Computed values

DFT-r2SCAN gives Hg₆SeS₂Te₃ (P31m, no. 157) a V/N of 31.3 Å^3/atom.

DFT-PBE predicts that ordered Zr₀.₅Ti₀.₅O₂ (Cmmm, no. 65) has a V/N of 11.8 Å^3/atom.